First-principles data

formula, symmetry, theory, remark, m_e* [m0]
SnSi2Ge3N8, Pm, DFT-PBEsol, -, 0.31
Ba2Ca2As2O, No. 139, DFT (r2SCAN), -, 0.24
AgTlS, No. 129, r²SCAN+rVV10, -, 0.18
SnBi4Se7, No. 164, TASK, -, 0.22
InAlGa2As2Sb2, No. 6, hybrid DFT (HSE06), -, 0.08
CdMg3STe3, No. 160, DFT-PBEsol, -, 0.17
Be2SnGeP4, I-4, SOGGA11, doubtful, 0.29
Zr3Pd4Sb4, I-42m, DFT (r2SCAN), -, 0.55
BAl4As4Sb, I-4m2, DFT (r2SCAN), -, 0.21
LaIn2BiTeS3, No. 6, DFT (r2SCAN), -, 0.19
Sc4GaN5, No. 87, r²SCAN+rVV10, doubtful, 0.36
AuGeAs, R3m, DFT (LDA), -, 0.16